compound  space group  method  result
orthorhombic YScPdCu  No. 38  r²SCAN  Y 4d projected DOS at the Fermi level (states/eV per Y atom) 0.84; Sc 3d projected DOS at the Fermi level (states/eV per Sc atom) 0.79; Pd 4d projected DOS at the Fermi level (states/eV per Pd atom) 0.085; Cu 3d projected DOS at the Fermi level (states/eV per Cu atom) 0.065
tetragonal Mg2HgZn2Se5  No. 119  r2SCAN+rVV10  per-atom electron population of the occupied Hg(5d) states 10; mean energy of the filled mercury 5d states measured from the valence band edge -6.32 eV; per-atom electron population of the occupied Zn(3d) states 10; mean energy of the filled zinc 3d states measured from the valence band edge -6.40 eV; per-atom electron population of the occupied Se(4p) states 5.2; mean energy of the filled selenium 4p states measured from the valence band edge -2.29 eV
C22H24CuN4O4  P-1  r2SCAN+rVV10  stiffness matrix element C11 24.6 GPa; stiffness matrix element C12 14.2 GPa; stiffness matrix element C13 9.4 GPa; stiffness matrix element C22 20.3 GPa; stiffness matrix element C23 9.7 GPa; stiffness matrix element C33 20.0 GPa
orthorhombic CsK2AuO2  No. 62  r2SCAN shifted to the HSE06 gap  long-wavelength refractive index 1.88; optical permittivity ε_opt 3.54; RI at 589 nm 1.95; double refraction at long wavelengths 0.120; birefringence (λ = 589 nm) 0.147; Abbe number Vd 18
orthorhombic Ba4PbBr10  No. 71  HSE  computed band-gap energy 4.58 eV
orthorhombic La3NbO7  No. 63  r²SCAN  Pugh's ratio B/G 1.84; P-wave velocity VP 5.96 km/s; S-wave velocity VS 3.35 km/s; mean acoustic wave velocity 3.72 km/s; θ_Debye 450 K; minimum phonon thermal conductivity 1.2 W/mK
monoclinic La2Ru2Ga  No. 15  r²SCAN  computed band-gap energy 0.00 eV
Y10Al3Bi3  P-62m  r²SCAN  shear elastic modulus 42.5 GPa; Young's modulus E 103 GPa; Poisson's ratio 0.22; density 5.83 g/cm3; bulk modulus B 60.2 GPa; universal anisotropic index 0.05
Co3IrSb12  R-3  r2SCAN shifted to the HSE06 gap+SOC  long-wavelength refractive index 4.74; optical permittivity ε_opt 22.4; RI at 589 nm 5.73; double refraction at long wavelengths 0.198; birefringence (λ = 589 nm) 0.114; photon energy hν at the 1 per micron onset of direct absorption 0.52 eV
cubic Cs2PbMnCl6  No. 225  r2SCAN+U+rVV10  m*_DOS (electrons) 1.4 m_e; conduction-band effective DOS at 300 K 4.4e+19 cm^-3; ΔE to next CB (same spin) 0.32 eV; hole mass 1.5 m_e; mh* (DOS) 3.0 m_e; valence-band effective DOS at 300 K 1.3e+20 cm^-3
Pd8Au2Te  Immm  r²SCAN  DOS at the Fermi level 0.45 per eV per atom
trigonal Co2RuIr2  No. 164  r²SCAN  Co 3d projected DOS at the Fermi level (states/eV per Co atom) 0.63; Ru 4d projected DOS at the Fermi level (states/eV per Ru atom) 1.09; Ir 5d projected DOS at the Fermi level (states/eV per Ir atom) 0.72